Simulation summary

Q: What does DFT (r2SCAN) give for I substituting for S in a sheet of MoS2 (4.17% I)?
A: The height between the outermost atoms is 3.676 Å, the mean distance from the doped site to its 3 nearest neighbours is 2.820 Å and the change in area per atom is 1.361 %.

Q: What does DFT-PBE give for a thin film exposing the (110) face of NaLiGaH2 (sodium lithium gallium hydride) (~8 Å thick, indexed on the ordered crystal's axes, outermost Na replaced by Rb)?
A: The height between the outermost atoms is 8.531 Å and the distance from a replaced site to the nearest atom of the rest of the film is 2.608 Å.